Computed values

formula  theory  remark  substitution energy of Hf for Ni relative to solid Hf and ferromagnetic bulk Ni [eV]
substitutional Hf at the Ni site 3.8 Å below the Si-terminated NiSi2(111) surface  r2SCAN+rVV10 on rescaled rev-vdW-DF2 geometries  the same calculation in rev-vdW-DF2 missed its lab check on pure metals; a whole plane shifted sideways, so it may depend on the slab's size; metastable, as a structure with a displaced host atom lies lower  3.27